Calculated properties

Within rVV10, a two-dimensional structure of Zr₂TiPdTe₈ (No. 6) (1-layer-thick film) is found to have a density of states within about 0.2 eV of the Fermi energy of 0.403 states/eV per atom.
Within HSE06, Ag₄CuIn (110) (No. 123) (8.4 Å thin film) is found to have a density of states within about 0.2 eV of the Fermi energy of 0.319 states/eV per atom.